Cu9Ni (space group P-6m2), +1% [11-20] uniaxial strain
functional: EAM (force field)
energy relative to the unstrained cell: 0.459 meV/atom
uniaxial stress, positive in tension: 1.206 GPa

ordered Mg0.625Zn0.375S0.125Se0.875 (space group R3m)
functional: PBEsol
density: 3.867 g/cm³
mean distance to the nearest neighbour: 2.483 Å
lattice constant a: 4.083 Å
lattice constant c: 80.52 Å
mean distance from the Mg site to its 4 nearest neighbours: 2.529 Å

Se3TeVW (space group P3m1)
functional: SevenNet-l3i5 (machine-learned potential)
remark: doubtful: it includes the strain energy of another functional's geometry
energy of formation: -0.52 eV per atom

LiO3W (space group Pm-3m)
functional: PBEsol
volume: 11.6 Å³ per atom